{"formula": "bilayer of BiTeCl (Cl-Bi-Te from the bottom) on BiTeCl (Te-Bi-Cl from the bottom) sliding from AbC AcB to AbC BaC stacking", "case": "sites lettered from the bottom, anions in capitals", "xc": "LDA", "remark": "the same calculation in r2SCAN+rVV10 missed its lab check", "width of a shear domain wall (Frenkel-Kontorova model) [nm]": 2.60}
{"formula": "parallel-stacked MoSi2N4 bilayer on the sliding path from AbBcBbA BcCaCcB to AbBcBbA CaAbAaC stacking", "case": "under a vertical pressure of 8 GPa, sites lettered from the bottom, anions in capitals", "xc": "r2SCAN+rVV10", "remark": "this method missed its lab check", "width of a shear domain wall (Frenkel-Kontorova model) [nm]": 4.12}